First-principles data

Compound  Space group  System  Functional  Remark  Result
AgAuI<sub>2</sub>Cl<sub>2</sub>  C2/c  197Au Mössbauer spectrum  r²SCAN+rVV10  -  Mössbauer quadrupole splitting of gold -0.72 mm/s; principal EFG component V<sub>zz</sub> at the Au site -6.77 ×10²¹ V/m²; η<sub>Q</sub>(Au) 0.16
open-framework Si (Si24)  -  P<sub>Si</sub> center, site 8f at 0 0.03 0.09, in the growth that favours it most  r²SCAN with HSE06 band edges  further charges may be stable  formation energy at the VBM for charge state +1 -0.06 eV; formation energy at the VBM for charge state 0 0.94 eV
Cd<sub>2</sub>SnSiP<sub>4</sub>  I-4  Mn<sub>Sn</sub> center, in the growth that favours it most  r²SCAN with HSE06 band edges  further charges may be stable  formation energy at the VBM for charge state +1 1.08 eV; formation energy at the VBM for charge state 0 1.40 eV
YIn<sub>2</sub>CrS<sub>6</sub>  R3  -  r²SCAN + SOC  -  Cr orbital magnetic moment (spin quantization axis along [0.07 1 −0.01]) -0.019 Bohr magnetons; Cr orbital magnetic moment (spin quantization axis along [1 0.47 0.27]) -0.019 Bohr magnetons